First-principles data

BiSb3O2S4, atomically thin sheet by DFT (PBEsol) → mixing energy relative to isostructural Sb2OS2 and Bi2OS2 sheets 19.23 meV/atom